r2SCAN+rVV10 run on Na2UZr2Se6 (C2/m) finished: N_6d(EF) of U in states/(eV·U atom) = 0.49, N_5f(EF) of U in states/(eV·U atom) = 0.42, N_4d(EF) of Zr in states/(eV·Zr atom) = 1.01, N_4p(EF) of Se in states/(eV·Se atom) = 0.086
DFT-r2SCAN run on Ca3Mg5Ag (P-62m) finished: N_3d(EF) of Ca in states/(eV·Ca atom) = 0.90, N_4d(EF) of Ag in states/(eV·Ag atom) = 0.029